compound; symmetry; case; functional; remark; result; experiment
theta-aluminium oxide; C2/m, no. 12; -; DFT-LDA; doubtful: it includes the strain energy of another functional's geometry; energy of formation -3.40 eV/atom; Al2O3 (phase not stated): formation enthalpy -1600 kJ/mol, or -3.4 eV/atom (thermochemical)
GaAlAsSb; P3m1, no. 156; -; r²SCAN; -; mean electron mass 0.17 m_e; -
wurtzite gallium(III) phosphide(11-20); P63mc, no. 186; 5.8 Å thin film; GGA-PBE; -; ionization energy 5.67 eV; GaP (F-43m): ionisation energy 5.86 eV
NaLuS2 (sodium lutetium sulfide); R-3m, no. 166; (11-20) surface, 7.6 Å thin film; PBE+D3; -; ionization energy 4.87 eV; -
VCoSi(110); F-43m, no. 216; 15.3 Å thin film; r²SCAN; -; surface energy 2.96 J/m2; -
ordered ZnSe0.5S0.5; P-4m2, no. 115; -; DFT-LDA; -; "calculated widest gap near the Fermi level 1.525 eV; calculated gap between filled and empty levels 1.525 eV"; -
TiTaRu2; Fm-3m, no. 225; -; GGA-PBE; -; energy of formation -0.54 eV/atom; -
Sm-type metallic lithium(11-20); -; 4.6 Å thin film; vdW-DF-cx; -; density of states within about 0.4 eV of the Fermi level 0.493 states/eV per atom; -
BiSbTe3; R3m, no. 160; two-dimensional structure, 3-layer slab; DFT-LDA; doubtful; ionization energy 5.03 eV; -
Ga8Te3SeS4; -; two-dimensional structure; r²SCAN; -; energy of mixing from Ga2SeS and Ga2TeS as such sheets 3.616 meV/atom; -
ZrSn3S8; R-3m, no. 166; selenium on the sulfur site (next to 3 Sn), 1 out of 16; GGA-PBEsol; -; substitution energy 0.16 eV; -
Al2NP; R3m; (11-20) surface, 5.2 Å film; rSCAN; -; electron affinity 4.35 eV; -
wurtzite aluminium arsenide; P63mc, no. 186; neutral interstitial hydrogen atom, supercell size: 36 atoms; DFT-LDA; doubtful; "net spin moment of the cell 0.226 μB; largest spin moment on one atom 0.017 μB"; -
rock-salt tin monophosphide; -; silicon on the phosphorus site, 1 out of 16; MACE-MPA-0 (machine-learned potential); -; substitution energy 0.75 eV; -
Pb3CdS2Te2; C2/m; -; r²SCAN; -; calculated band gap 0.93 eV; -
Ca2In2O5; Ima2, no. 46; mercury on the indium site (4-fold site), 1 out of 8; GGA-PBE; -; substitution energy 3.72 eV; -
Cd3HgSeS3; Pm, no. 6; -; HSE; -; calculated band gap 1.14 eV; -
PbBr2; R-3m; sheet, 3 layers; rev-vdW-DF2; -; "mean distance to the nearest neighbour 3.062 Å; height between the outermost atoms 16.13 Å; mean spacing of the layers 6.370 Å"; -
rutile ruthenium oxide(001); -; 7.7 Å thin film; GGA-PBEsol; -; "mean distance to the nearest neighbour 1.881 Å; distance between the film's outermost nuclei 6.015 Å; shortest distance between two atoms 1.827 Å"; -
monoclinic zirconium oxide(100); -; 15.2 Å thin film; GGA-PBE; -; ionization energy 7.24 eV; -
ScTaO4; Cmmm; neutral O vacancy (next to 2 Sc and 1 Ta), 24-atom cell, from the pure elements; GGA-PBE; -; defect formation energy 6.50 eV; -
Hg2STe; P-4m2; neutral Te-on-Hg antisite, under -0.5% of biaxial strain in the (001) plane, 32-atom cell, from the pure elements; r²SCAN; doubtful: it includes the strain energy of another functional's geometry; defect formation energy 1.65 eV; -
In2Ga4P3As3; P3m1, no. 156; -; GGA-PBE; -; "lattice constant a 4.065 Å; lattice constant c 20.26 Å"; -
Ti3InO6; R3, no. 146; -; r²SCAN; -; net moment 0.30 μB/atom; -
Pb3Cd2Te5; C2/m; In substituting for Cd, 16.7% In; optB88-vdW; -; calculated gap between filled and empty levels 0.000 eV; -
CdZnSnGeO6; R3, no. 146; -; GGA-PBE; -; volume 12.1 Å³/atom; -
Co3Ni3Sn4Te2S2; Cm, no. 8; -; GGA-PBEsol; -; density of states within about 0.4 eV of the Fermi level 0.675 states/eV per atom; -
MnSnGe; P4/nmm, no. 129; -; GGA-PBE; not the ground state; lowest optical phonon at the zone centre (negative if imaginary) -43.74 cm⁻¹; -
ordered BaSe0.25S1.75; P1, no. 1; -; WC; -; volume 29.0 Å³/atom; -
Ga2AsN; P-4m2, no. 115; -; revPBE; doubtful: it includes the strain energy of another functional's geometry; energy of mixing from GaAs and GaN in the F-43m structure 320.0 meV/atom; -
Y2Sc2Si3; P-6m2, no. 187; antimony on the silicon site (8-fold site), 1 out of 12; DFT-LDA; -; density of states within about 0.4 eV of the Fermi level 0.625 states/eV per atom; -
AuGaSTe; R3m, no. 160; -; GGA-PBE; -; volume 26.8 Å³/atom; -